{"compound": "triclinic TlC3H2Se", "space_group": "#2", "method": "r2SCAN", "elastic constant C44 [GPa]": 7.6, "elastic constant C55 [GPa]": 4.7, "elastic constant C66 [GPa]": 8.7, "elastic constant C14 [GPa]": -1.5, "elastic constant C15 [GPa]": -0.5, "elastic constant C16 [GPa]": 0.1}
{"compound": "tetragonal Y4P3Se", "space_group": "#139", "method": "r2SCAN", "hyperbolic bandwidth [eV]": 0.00, "mean imaginary part of the interband dielectric function from 800 to 2500 nm": 0.83}
{"compound": "monoclinic Au2IrRhLa4", "space_group": "#10", "method": "r2SCAN", "shortest La–Ir bond length [angstrom]": 2.90, "shortest La–Rh bond length [angstrom]": 2.91, "shortest La–Au bond length [angstrom]": 3.17}
{"compound": "FeRuRh6", "space_group": "P4/mmm", "method": "r2SCAN", "Fermi-level DOS projected onto Fe 3d orbitals (per eV per Fe atom)": 0.64, "Fermi-level DOS projected onto Ru 4d orbitals (per eV per Ru atom)": 1.66, "Fermi-level DOS projected onto Rh 4d orbitals (per eV per Rh atom)": 0.82}
{"compound": "Zr2Rh", "space_group": "I4/mcm", "method": "r2SCAN", "position of the reflectivity dip [nm]": 660, "dip reflectance [%]": 57}
{"compound": "La4SiAs2S", "space_group": "P2/m", "method": "r2SCAN+rVV10", "imaginary part of the interband dielectric function at 0.5 eV": 24, "imaginary part of the interband dielectric function at 0.75 eV": 19, "imaginary part of the interband dielectric function at 1 eV": 12, "imaginary part of the interband dielectric function at 1.25 eV": 10, "imaginary part of the interband dielectric function at 1.5 eV": 9.1, "imaginary part of the interband dielectric function at 2 eV": 7.8}
{"compound": "hexagonal Ta3Sb2S6", "space_group": "#193", "method": "r2SCAN", "Ta-site V_zz [×10²¹ V/m²]": -11.3, "Ta quadrupolar asymmetry parameter η_Q": 0.36, "modulus of the tantalum nuclear quadrupole coupling e²Qq/h [MHz]": 867, "highest pure quadrupole resonance frequency of tantalum [MHz]": 183, "Sb-site V_zz [×10²¹ V/m²]": 31.0, "Sb quadrupolar asymmetry parameter η_Q": 0.00}
{"compound": "monoclinic GaFeF5", "space_group": "#12", "method": "r2SCAN+U", "cell volume per atom [Å3/atom]": 13}
{"compound": "tetragonal PtNi3Sr2Ge4", "space_group": "#115", "method": "r2SCAN", "electronic density of states at the Fermi level N(E_F) [per eV per atom]": 0.52}
{"compound": "triclinic C14H9Cu2N5S2", "space_group": "#2", "method": "r2SCAN+rVV10", "n(H 1s) per atom summed over filled states": 0.6, "normalized first moment of the occupied H 1s projected density of states about the VBM [eV]": -7.26, "n(S 3p) per atom summed over filled states": 4.4, "normalized first moment of the occupied S 3p projected density of states about the VBM [eV]": -4.30}
{"compound": "monoclinic Sc4Se5S", "space_group": "#12", "method": "GW (G0W0@HSE06)", "calculated E_g^dir [eV]": 1.26, "VBM quasiparticle weight Z": 0.78, "Z(CBM)": 0.77}
{"compound": "NaLa5S8", "space_group": "I-4", "method": "HSE06", "calculated band gap [eV]": 2.8}